Computed values

According to BEEF-vdW, the Fe3C-type Pt3Si (001) surface (film 13.8 angstroms in thickness) (remark: doubtful: it includes the strain energy of another functional's geometry) has a γ_surf of 1.68 J m⁻².